DFT results

PW6B95-D3(BJ)//ωB97X-D3(BJ) gives the protolytic elimination of HBr from MoO$_{2}$Br$_{2}$ + N$_{2}$H$_{4}$ to form MoO$_{2}$(NH$_{2}$NH)Br in the gas phase (remark: the same calculation in ωB97M-V missed its lab check on activation energies) an enthalpy change at 298 K from the separated reactants to the singlet activated complex of step 2 of 2 of 5.0 kJ/mol.

r2SCAN+rVV10 on r2SCAN geometries gives an interstitial Sb atom in amorphous hydrogenated silicon carbonitride, a-SiCN:H, containing 39 at.% H (ε$_{F}$ = E$_{g}$/2, referenced to the VBM) (remark: not checked against measurements; the glass is a bond-switching model) a thermodynamically stable charge state of 0.00 e.

optB86b-vdW predicts that a 180°-twisted (antiparallel) HfSe$_{2}$ bilayer whose stacking slides from AbC AcB to AbC BaC (out-of-plane pressure of 4 GPa, stacking labeled bottom to top, anions in uppercase) (remark: not checked against measurements) has a fixed lattice constant (a = a$_{monolayer}$) of 3.728 Å, a shift in the vacuum electrostatic potential step, Δ(V$_{above}$ − V$_{below}$) of -210.0 mV, a switchable 2D polarization (half the absolute change in out-of-plane dipole moment per unit area) of 0.930 pC/m, a 2D elastic tensor component C$_{11}$ of one layer of 73.1 N/m and a 2D elastic tensor component C$_{12}$ of one layer of 13.6 N/m.

rev-vdW-DF2 gives NbO$_{2}$ (niobium dioxide) (I4$_{1}$/a, tetragonal) a phonon cutoff frequency ν$_{max}$, excluding LO–TO splitting of 737 cm-1, a zero-point energy of 0.067 eV atom⁻¹ and a lattice vibrational entropy at T = 298 K per mol of formula units of 54.8 J/(mol K).

BEEF-vdW on rev-vdW-DF2 geometries predicts that an ordered monolayer of the thiol C12H23F3S (R-SH → RS* + ½ H2, R = 12,12,12-trifluorododecyl) on clean Co(0001) (4.76 × 10¹⁴ molecules/cm², 1 per cell) (remark: not checked against measurements; uncertain by about 0.2 μB) has an adsorption-induced change in the spin magnetic moment of the ferromagnetic slab of -0.5 μB per molecule.

ωB97M-V//ωB97X-D3(BJ) predicts that gaseous Al(CH3)2 has a ground-state spin multiplicity of 2.

r2SCAN+rVV10 gives TiCl$_{4}$ on a (2×2)-O overlayer at hcp hollows on Ru(0001), θ_O = 1/4 ML (molecular adsorption, coverage 0.99 nm⁻²) (remark: partly dissociated, with a bond stretched by over 18%; at best metastable, as a reacted form is lower in r2SCAN+rVV10; a bond of the surface opens) a Bader net charge on the adsorbed molecule or its fragments of -0.19 e and a change in surface work function due to the adsorbate of 0.53 eV.

r2SCAN+rVV10 predicts that polar orthorhombic (Pca21) Hf0.5Zr0.5O2 with Sc on 12.5% of the cation sites and compensating vacancies on 3.12% of the O sites ((001) film at 0% biaxial strain, one quasi-random Hf14Zr14Sc4O62 cell) has a density (ρ) of 7.678 g cm⁻³ and an effective infrared-active mode frequency of 272 cm-1.

B3LYP-D4/C-PCM with 12 explicit outer waters predicts that aqueous [Ge(C2H4NO2)(OH)5]²⁻ (octahedral, singlet, ligand bound by 1 amine N; ligand, in any protonation state: glycinate) has a ⟨r(Ge–N_amine)⟩ of 2.119 Å, a mean Ge–O(hydroxo) distance of 1.901 Å, a H-bond count with outer waters (solute as donor) of 4 and a number of hydrogen bonds donated to the solute by outer-shell water molecules of 11.

DFT (PBEsol) predicts that the Mo cluster of 3 atoms on β-Si$_{3}$N$_{4}$(10$\bar{1}$0) carrying 4.5 NH$_{2}$/nm² and 4.5 NH/nm² (lowest-energy structure found, unreacted with the surface) (remark: the same calculation in r2SCAN+rVV10 missed its lab check; may include a change of the surface itself; rests on an intact structure that is metastable against reacting with the surface; a cluster changed between flat and heaped in this method; the flat form isn't level) has an E$_{b}$ = [n E$_{adatom}$/slab − E$_{cluster}$/slab − (n − 1) E$_{slab}$]/n of 2.81 eV, an adatom detachment energy (one atom, final state an isolated adatom) of 3.43 eV, a per-atom energy with the bulk metal as zero of 3.62 eV and a per-atom atomisation energy of the adsorbed cluster into gas-phase atoms, leaving the clean slab of 3.50 eV.

RPBE//rev-vdW-DF2 gives the decomposition of adsorbed SiH$_{2}$N(C(CH$_{3}$)(NCH$_{3}$))(CH$_{3}$) to adsorbed N,N'-dimethylacetamidinate and adsorbed SiH$_{2}$ over Cu(111) (Me-amd: N,N'-dimethylacetamidinate) (remark: not checked against measurements) a ΔE$_{r}$ (each adsorbed species calculated separately) of 0.58 eV.

LAK on r2SCAN geometries predicts that an O atom (bonded to 1 In and 2 Ga; to 1 In, 2 Ga and 1 Zn without the defect; 2.83 Å from the defect) at an O vacancy (charge +2; the missing O was bonded to 1 In, 1 Ga and 2 Zn; nearest metals Zn at 2.2 Å, Zn at 2.4 Å, In at 2.4 Å, Ga at 3.0 Å and In at 3.6 Å) in a-InGaZnO$_{4}$ (remark: such values missed their lab check; a learned potential made the glass; includes a lasting rearrangement of the glass) has a ¹⁷O quadrupole coupling constant (C_Q) of 4.73 MHz.